Computed values

r²SCAN+D4 run on strontium indium phosphide (Sr3In2P4) [No. 58], (001)-oriented surface, 4.3 Å thin film finished: surface energy = 0.85 J/m2